Calculated properties

formula & space group & method & remark & result \\
\hline
rhombohedral ordered Ga0.2Al0.8N & R3m, No. 160 & WC & - & directionally averaged hole effective mass (harmonic mean) 0.691 m_0 \\
trigonal Hf3S4Se2 & P31m, No. 157 & r2SCAN+rVV10 & - & directionally averaged hole effective mass (harmonic mean) 0.350 m_0 \\
hexagonal TiSi2C3 & P63mc, No. 186 & GGA-PBEsol & - & directionally averaged hole effective mass (harmonic mean) 0.738 m_0; G_H 82.24 GPa; E_VRH 216.9 GPa; elastic tensor component C11 393.5 GPa; elastic tensor component C12 112.6 GPa \\
MgAl2SeSTe2 & P1 & HLE17 & doubtful & directionally averaged hole effective mass (harmonic mean) 0.746 m_0 \\
monoclinic KCs2H6N3 & Cm, No. 8 & mTASK & doubtful & directionally averaged hole effective mass (harmonic mean) 5.664 m_0 \\
K2MgGeSe4 & I-42m & GGA-PBEsol & doubtful & directionally averaged hole effective mass (harmonic mean) 0.807 m_0 \\
orthorhombic ordered In0.5Al0.5BP2 & Pmm2, No. 25 & AK13 & doubtful & directionally averaged hole effective mass (harmonic mean) 0.473 m_0 \\
Cs2HfCl4Br2 & I4/mmm & r2SCAN+D3(BJ)-ATM & doubtful & directionally averaged hole effective mass (harmonic mean) 1.481 m_0 \\
orthorhombic AlInBa2O5 & Imma, No. 74 & AM05 & doubtful & directionally averaged hole effective mass (harmonic mean) 0.694 m_0 \\
tetragonal ordered Cs0.25K0.25Rb0.5MgSb & I4mm, No. 107 & vdW-DF3-opt1 & - & directionally averaged hole effective mass (harmonic mean) 0.506 m_0; alloy formation enthalpy from the P4mm parent compounds CsRbMg2Sb2 and KRbMg2Sb2 1.626 meV per atom \\
monoclinic sodium hydrogen selenide (NaHSe) & P21/m, No. 11 & DFT-LDA & - & directionally averaged hole effective mass (harmonic mean) 0.503 m_0; G_H 10.12 GPa; E_VRH 26.67 GPa; Poisson's ratio (Hill) 0.318; aggregate compressional wave velocity V_P 3.420 km/s \\
monoclinic BiLaLi2Te4 & P2/m, No. 10 & optB88-vdW & doubtful & directionally averaged hole effective mass (harmonic mean) 0.291 m_0 \\
monoclinic Ba4Sb3AsO14 & C2/m, No. 12 & r2SCAN+D3(BJ) & - & directionally averaged hole effective mass (harmonic mean) 1.554 m_0 \\
monoclinic AlZnCuSe3 & Cm, No. 8 & DFT-LDA & doubtful & directionally averaged hole effective mass (harmonic mean) 0.264 m_0 \\
trigonal TiBaP2O8 & P-3m1, No. 164 & r2SCAN+D3(BJ)-ATM & doubtful & directionally averaged hole effective mass (harmonic mean) 2.028 m_0 \\
monoclinic ordered Mg0.25Zn0.75Se0.5S0.25Te0.25 & Pm, No. 6 & r²SCAN & - & directionally averaged hole effective mass (harmonic mean) 0.305 m_0; maximum zone-centre vibrational frequency of the computational cell 312.6 cm⁻¹; alloy formation enthalpy from the Amm2 parent compounds MgZn3Se3Te and MgZn3S3Te 8.273 meV per atom \\
Zn3InAlS6 & R3 & r²SCAN & - & directionally averaged hole effective mass (harmonic mean) 0.721 m_0; maximum zone-centre vibrational frequency of the computational cell 443.0 cm⁻¹ \\
rhombohedral AgScS2 & R-3m, No. 166 & TASK & - & directionally averaged hole effective mass (harmonic mean) 0.500 m_0 \\
rhombohedral ordered PbS0.125Se0.375Te0.5 & R-3m, No. 166 & r²SCAN & - & directionally averaged hole effective mass (harmonic mean) 0.128 m_0 \\
cubic AlAuTi & F-43m, No. 216 & rSCAN & - & directionally averaged hole effective mass (harmonic mean) 1.665 m_0 \\
rhombohedral HgK2Rb2P2 & R-3m, No. 166 & r²SCAN & - & directionally averaged hole effective mass (harmonic mean) 1.868 m_0 \\
tetragonal strontium orthosilicate (Sr2SiO4) & I4/mmm, No. 139 & AM05 & - & directionally averaged hole effective mass (harmonic mean) 1.149 m_0; G_H 82.76 GPa; E_VRH 205.7 GPa; elastic tensor component C11 222.8 GPa; elastic tensor component C12 89.69 GPa \\
Li3BiS4 & I-42m & TM & - & directionally averaged hole effective mass (harmonic mean) 0.668 m_0 \\
orthorhombic Ag2CsF3 & Immm, No. 71 & WC & doubtful & directionally averaged hole effective mass (harmonic mean) 1.892 m_0 \\